First-principles data

| compound | symmetry | case | method | remark | result |
|---|---|---|---|---|---|
| layered hexagonal (held flat) GaN with Gd on 33.3% of the cation sites | - | clamped to the wurtzite phase's (0001) plane at +2% biaxial strain, one quasi-random Ga32Gd16N48 cell | r2SCAN+rVV10 | not checked against measurements | energy above the wurtzite film 282.7 meV per formula unit |
| wurtzite GaN | P63mc | Ag dopant on a Ga site, charge -1, spin 1/2, about C3v symmetry, nucleus: N with 4 Ga at 1.94 to 1.96 Å, 3.04 Å from the atom with the most spin, mean of 3 alike | r2SCAN on HSE06 geometries | in a test radical the isotropic part was over 25% off the all-electron value | a_iso(¹⁴N) 3.60 MHz; dipolar hyperfine coupling T of ¹⁴N (A∥ = A_iso + 2T) 1.26 MHz |
| Si-N cleavage reaction in silicon nitride wet etching by aqueous HF2⁻ (model cluster Si(OH)3-NHSiH3) | - | 6 further explicit waters, etchant at 1 mol/L, associative path | ωB97M-V/C-PCM//B3LYP-D4 | this method missed its lab check | reactant-complex free energy at 25 °C, referenced to the free reactants 20.3 kJ mol⁻¹; G_rel of the 1st TS (forming Si–F bond, 25 °C, zero at separated reactants) 59.6 kJ mol⁻¹; relative Gibbs energy of the intermediate adduct (25 °C, separated reactants taken as zero) 2.5 kJ mol⁻¹; free energy of the second transition state (Si–N bond breaking) relative to the isolated reactants at 25 °C 6.5 kJ mol⁻¹; Gibbs energy ΔG of the post-reactive complex relative to the reactants at infinite separation (25 °C) -25.7 kJ mol⁻¹ |
| amorphous In-Ga-Zn-O (In:Ga:Zn = 2:3:1) | - | O atom (bonded to 3 Ga at 1.82 to 1.96 Å), defect-free, quenched sample 5 | HSE06 on r2SCAN geometries | such values missed their lab check; a learned potential made the glass | ¹⁷O quadrupolar coupling constant C_Q 4.45 MHz |